Simulation summary

compound, space group, system, theory, remark, result
silicon nitride, -, "recoiling N atom, β-Si3N4 lattice, site on a triad axis, 3-fold coordinated by Si, cell size 182 atoms, temperature 0 K, knock-on ca. 3° off a neighbour-to-site bond vector, aimed 58° off a bonded neighbour, inclined 92° to the c direction, N atom at a lateral offset of 1.2 Å and a forward distance of 2.5 Å, one event with 17.2 eV transferred to the struck atom", r²SCAN molecular dynamics, -, potential energy relative to the perfect crystal at 26.35 fs 11.93 eV; potential energy relative to the perfect crystal at 38.96 fs 13.79 eV; potential energy relative to the perfect crystal at 59.05 fs 14.50 eV; potential energy relative to the perfect crystal at 89.37 fs 12.19 eV; potential energy relative to the perfect crystal at 131.22 fs 12.03 eV; potential energy relative to the perfect crystal at 194.38 fs 11.80 eV
"In-Ga-Zn oxide (amorphous, 10:1:1 metal atomic ratio)", -, "O atom (bonded to 3 In and 1 Zn; 3.51 Å from the defect) at interstitial H (charge -1; as H on metal; nearest metals In at 1.7 Å, In at 2.2 Å, Zn at 2.3 Å, Zn at 3.4 Å and In at 3.5 Å)", LAK on r²SCAN geometries, such values missed their lab check; a learned potential made the glass; usually not the lowest form at this charge; includes a lasting rearrangement of the glass, oxygen-17 quadrupolar coupling C_Q 2.68 MHz
bare Ru(0001), -, "reaction C2H5S* → C2H5* + S* at a full inhibitor layer of ethanethiol (bound by EtSH → C2H5S* + ½ H2; 6.3 per nm²), 1.57 nm² cell", rev-vdW-DF2//r²SCAN+rVV10, r2SCAN+rVV10 missed its lab check on layers' densities and losses; its electronic state is in doubt, E_a 0.80 eV
substitutional I on the Se site in freestanding 2H-MoSe2 monolayer, -, -, rev-vdW-DF2, "a lower bound, as the guest's own compounds aren't counted; not checked against measurements", "neutral defect formation energy under Mo-rich conditions, with μ_I referenced to solid I 1.06 eV; neutral defect formation energy under Se-rich conditions, with μ_I referenced to solid I 1.98 eV"
a-SiO2 with an OH site density of 4.1 sites/nm², -, "reaction [C2H3O2]* + MoO2Br2 → Br* + [C2H3O2]MoO2Br at a full inhibitor layer of acetic acid (bound by AcOH + OH* → C2H3O2* + H2O; 3.4 per nm²), 1.45 nm² supercell", HSE06-D3(BJ)//r²SCAN+rVV10, not checked against measurements; a higher saddle may lie on the way; an unconfirmed saddle; one patch of a glass that a learned potential made; the slab has a lower form, E_TS relative to the separated reactants 0.93 eV; activation barrier relative to the adsorbed state 1.86 eV
CHCHCH adsorbed on the N/Ti-terminated TiN(100) surface, -, -, rev-vdW-DF2, -, adsorbate net charge from Bader charge analysis -1.01 e; ΔΦ_ads at an area of 1.07 nm² per adsorbate 0.68 eV; highest unscaled harmonic adsorbate frequency ω_max 2946 cm-1
adsorbate-free amorphous HfO2, -, "ligand transfer O* + Hacnac → O-H* + acnac* (acnac = 4-iminopent-2-en-2-olate), which hands acnac to a top Hf atom (originally bonded to 5 O), 1.19 nm² surface cell", rev-vdW-DF2//r²SCAN+rVV10, not checked against measurements; one patch of a glass that a learned potential made, E_a from the adsorbed state 0.41 eV; transition state energy with respect to the separated reactants -1.79 eV; barrier height for the reverse reaction 0.00 eV
gaseous GaCl3(PH3), -, name: trichloro(phosphine)gallium, CCSD(T)//ωB97X-D3(BJ), not checked against measurements, "VIE 11.05 eV; EA (adiabatic, anion made up of loosely associated fragments) 1.36 eV; vertical detachment energy of the anion (weakly bound fragments) 3.36 eV"
aluminum nitride, P6_3mc, "threading mixed (a+c) dislocation, b = 1/3⟨11-23⟩, line direction [0001], slip plane (1-100), lowest-energy core found, dislocation dipole with 17 Å core separation", r2SCAN meta-GGA, "not checked against measurements; a split core, whose energy depends on the cell; the lowest core is split in two, so its energy depends on the cell", "E_core (r_c = b, mean of two inequivalent cores) 2.638 eV/Å; mean line energy of two dissimilar cores, including core and elastic contributions 4.320 eV/Å"
short-circuited metal-ferroelectric-metal stack of orthorhombic Pca2_1 ZrO2(001) with LaO-terminated LaNiO3(001) on both sides, -, "8 cation planes thick, cubic perovskite LaNiO3 strained to fit the film, abrupt single-domain model, polarization counted from cubic fluorite", PBEsol on r²SCAN+rVV10 geometries, not checked against measurements; the electrode is strained by up to 5.7%; an electrode reconstructed, out-of-plane electric field E_film (negative if opposed to the polarization P) -1.6 MV/cm
"disordered RuO2 layer on Ru(0001), with 3.8 OH per nm² (a model of ruthenium's native oxide)", -, "reaction Ru(tmm)(CO)3 → C7H5O3Ru* + H* (by C-H scission; Ru(tmm)(CO)3 = tricarbonyl(trimethylenemethane)ruthenium), 1.57 nm² cell", r²SCAN+rVV10, one patch of a glass that a learned potential made, QTAIM charge of the reacting Ru atom at the transition state 1.37 e; QTAIM charge of the reacting O atom at the transition state -1.11 e; QTAIM charge of the reacting C atom at the transition state -0.43 e; QTAIM charge of the reacting H atom at the transition state 0.48 e
gas-phase dissociation Mo(O)MeCl → MoOCl + CH3, -, -, r²SCAN-D4//ωB97X-D3(BJ), not checked against measurements, bond dissociation energy D_0 2.66 eV